r2SCAN meta-GGA predicts that ZrCuLaBa₂O₇ (No. 107) has an E_form of -2.88 eV/atom.
r2SCAN meta-GGA gives SnMgYb (No. 189) an E_form of -0.63 eV/atom.
DFT (PBEsol) predicts that Al₃MgY₂ (No. 166) has an E_form of -0.42 eV/atom.
r²SCAN+D4 predicts that H₂O₄Cl₂S (No. 8) has an E_form of -0.85 eV/atom.
DFT (PBE) gives Pt₂TbGe (No. 62) an E_form of -1.02 eV/atom.
DFT (PBE) predicts that V₃TiCrN₅ (No. 44) has an E_form of -1.11 eV/atom.
DFT (PBE) predicts that Ni₆CrSb (No. 225) has an E_form of -0.04 eV/atom.
r2SCAN meta-GGA predicts that Ta₄C₂N (No. 194) has an E_form of -0.81 eV/atom.
DFT (PBE) predicts that PdPS (No. 15) has an E_form of -0.46 eV/atom.
r²SCAN+D4 gives Cl₄O₃ (No. 1) an E_form of 0.06 eV/atom.
r2SCAN meta-GGA gives SrCsTeCl (No. 129) an E_form of -2.10 eV/atom.
r2SCAN meta-GGA predicts that KLiMoO4 (P63) has an E_form of -2.31 eV/atom.